First-principles data

* lutetium orthovanadate (LuVO₄) (C2/c, #15), substitutional ruthenium on the lutetium site, on 1 of 4 sublattice sites: PBEsol substitution energy E_sub 9.52 eV